r²SCAN+rVV10 predicts that the (100) face of orthorhombic Mg$_{2}$(CH$_{2}$O$_{2}$N)(BO$_{3}$) (Ama2, No. 40) has a surface energy of 0.85 J/m2. r2SCAN gives monoclinic ZrTiCr$_{2}$Ge$_{2}$(101) (P2$_{1}$/m, No. 11) a surface energy of 1.88 J/m2. r2SCAN gives the (31-1) surface of Ca2Tc3O8 (C2/m) a surface energy of 1.06 J/m2. r2SCAN predicts that trigonal Nb$_{2}$W$_{6}$Mn(01$\bar{1}$6) (P$\bar{3}$m1, No. 164) has a surface energy of 3.21 J/m2. r²SCAN+rVV10 gives cubic Pb$_{3}$YBiSe$_{3}$(110) (Pm$\bar{3}$m, No. 221) a surface energy of 0.36 J/m2. r2SCAN gives monoclinic I$_{2}$O$_{5}$(10$\bar{2}$) (P2$_{1}$/c, No. 14) a surface energy of 0.30 J/m2. r²SCAN+rVV10 predicts that orthorhombic FrCsPtSb$_{2}$(130) (Cmcm, No. 63) has a surface energy of 0.28 J/m2. r2SCAN predicts that orthorhombic Sc$_{2}$BiTe(100) (Pbcm, No. 57) has a surface energy of 0.77 J/m2. r2SCAN predicts that monoclinic KNaTi$_{2}$Te$_{4}$(010) (P2/c, No. 13) has a surface energy of 0.24 J/m2. r²SCAN+U gives the (10-1) surface of Cu2NiCl6 (C2/m) a surface energy of 0.11 J/m2. r2SCAN gives trigonal Cs$_{3}$(TeO$_{3}$)I(01$\bar{1}$2) (P3, No. 143) a surface energy of 0.13 J/m2. r2SCAN predicts that monoclinic Na$_{5}$LiB$_{6}$O$_{12}$(103) (C2, No. 5) has a surface energy of 0.37 J/m2. r2SCAN predicts that the (101) surface of SrO2 (Immm) (remark: perhaps lowered by a distortion) has a surface energy of 0.48 J/m2. r²SCAN+rVV10 gives orthorhombic BaMgS$_{2}$(101) (Pnma, No. 62) a surface energy of 0.72 J/m2. In experiments on LiF (Fm-3m), the surface energy is 0.34 J/m² (experimental). r2SCAN predicts that wurtzite LiF(21$\bar{3}$0) has a surface energy of 0.60 J/m2. r2SCAN gives hexagonal Pr$_{3}$Lu$_{3}$CrSbTe(21$\bar{3}$0) (P$\bar{6}$, No. 174) a surface energy of 0.94 J/m2. r²SCAN+rVV10 gives rhombohedral Tl$_{6}$Se$_{2}$S(2$\bar{1}$$\bar{1}$3) (R$\bar{3}$, No. 148) a surface energy of 0.27 J/m2. r2SCAN gives cubic CsRb$_{2}$As(331) (Fm$\bar{3}$m, No. 225) (remark: perhaps lowered by a distortion) a surface energy of 0.24 J/m2. r2SCAN predicts that the (221) surface of Ba2HF3 (Pn-3m) has a surface energy of 0.41 J/m2. r2SCAN predicts that rhombohedral Y$_{2}$ScO$_{3}$N(11$\bar{2}$0) (R3m, No. 160) has a surface energy of 1.60 J/m2. r2SCAN predicts that tetragonal Nb$_{2}$V$_{5}$BeSiB$_{4}$(100) (P4/mcc, No. 124) has a surface energy of 3.09 J/m2. r2SCAN gives the (0001) surface of Ru3H (P6322) a surface energy of 1.71 J/m2. r2SCAN gives a (1$\bar{1}$1) slab of CsFe$_5$S$_{12}$Zn$_4$ (P1) a surface energy of 0.55 J/m2. r²SCAN+U predicts that orthorhombic MgNiMnO$_{4}$(101) (Cmmm, No. 65) has a surface energy of 1.12 J/m2.